| Compound | Case | Functional | Remark | XPS chemical shift of S 2p3/2 vs. S bonded to 4 F in SF4(g) (adsorbate-free surface work function added) [eV] | S 2p3/2 binding-energy shift excluding final-state relaxation, with the pre-adsorption surface work function added (reference: S bonded to 4 F in gas-phase SF4) [eV] | Final-state (FS) term of the S 2p3/2 CLS (ref. S bound to 4 F in SF4 gas, adsorbate-free surface WF added) [eV] |
|---|---|---|---|---|---|---|
| Ir(111) slab with a p(2×2) array of O adatoms in threefold fcc positions (¼ monolayer) | S atom (bonded to 4 F, and to Ir of the surface) of intact adsorbed SF4, adsorbed at a surface density of 0.98 × 10¹⁴ per cm² | r2SCAN ΔSCF on r2SCAN+rVV10 geometries | not checked against measurements; at best metastable, as a reacted form is lower | -3.29 | 0.95 | -4.24 |